Calculated properties

Calculations on SiMe3(OEt) adsorbed on amorphous SiO2 with 4.1 OH per nm² (coverage 0.69 per nm², intact) with ωB97M-V//r²SCAN+rVV10 (remark: the same calculation in r2SCAN+rVV10 missed its lab check; one small patch, and a learned potential made the glass; the surface is metastable, as it has a lower form) yield an adsorption energy (negative if bound) of -1.07 eV.